Simulation summary

HSE06, as a correction to r2SCAN+rVV10 run on (001) AgHg₂AlSe₄ surface (space group I4̄2m) finished: ionisation potential at the HSE06 level = 5.81 eV, EA (HSE06, most stable surface) = 4.74 eV
r2SCAN run on YAlGeO₅ (space group Pbam) finished: formation enthalpy = -3.00 eV per atom
r2SCAN+U run on NaCaMnO₄ (space group Cmcm) finished: G-modulus = 35 GPa, tensile modulus = 92 GPa
r2SCAN run on Nb₄Sn₃ (space group I4/mmm) finished: density = 8.80 g cm⁻³, energy relative to competing phases = 42 meV per atom, cohesive energy (E_coh) = 5.22 eV per atom, DOS at the Fermi level = 0.67 per eV per atom
an optimally tuned hybrid (PBE-based, with a spin-orbit correction) run on Ag₃BiSe₃ (space group R3c) finished: computed energy difference ΔE_g between the smallest direct and fundamental band gaps using the optimally tuned (OT) hybrid = 0.46 eV
r2SCAN run on Cd₃Se₂S (space group Cc) finished: G-modulus = 16 GPa, tensile modulus = 43 GPa
r2SCAN run on (101) Ba₃GeO₅ surface (space group I4/mcm) finished: valence band maximum below the vacuum level = 4.32 eV
r2SCAN+rVV10 run on Li₃AuS₂ (space group Ibam) finished: formation enthalpy = -1.16 eV per atom